{"compound": "CaLaRh₂P₂", "space_group": "No. 44", "system": "compare: mixture", "method": "PBE against the same mixture", "energy in PBE above the mixture of its competing phases [meV per atom]": 28}
{"compound": "LaMgZn2", "space_group": "Fm-3m", "method": "r2SCAN", "resistivity at 300 K of a square wire 8 nm wide in r2SCAN [μΩ cm]": 34.2}
{"compound": "Rh8Cu3AlSn4", "space_group": "Pm-3m", "method": "r2SCAN", "energy of formation [eV/atom]": -0.47}
{"compound": "Ti2ZnB2", "space_group": "Cmmm", "method": "r2SCAN", "density [g/cm³]": 5.46, "energy above competing phases [meV/atom]": 8, "cohesive energy [eV/atom]": 5.42, "states at Fermi level [per eV per atom]": 0.28}
{"compound": "Sr₂SnSiO₆", "space_group": "No. 225", "method": "HSE06", "calculated least direct gap [eV]": 3.77, "density [g/cm³]": 6.12, "energy above competing phases [meV/atom]": 152}
{"compound": "SrCuPF", "space_group": "No. 129", "method": "PBEsol", "volume [Å³/atom]": 16.6}
{"compound": "YPO₄", "space_group": "No. 63", "method": "r2SCAN", "energy of formation [eV/atom]": -3.20}
{"compound": "CsBr2F", "space_group": "P4/mmm", "method": "r2SCAN+rVV10 with independent particles and HSE06's gap, where absorption reaches 1 per μm", "remark": "by direct transitions alone, 0.92 eV above the indirect gap", "photon energy at which absorption reaches 1 per μm [eV]": 3.99}